Q: What does r²SCAN+rVV10 give for triclinic Cl₅KTc [P1̄, triclinic]?
A: The theoretical bandgap is 1.23 eV.

Q: What does hybrid DFT (HSE06) give for rhombohedral MnTe₃Ti [R3̄, rhombohedral]?
A: The theoretical bandgap is 0.18 eV.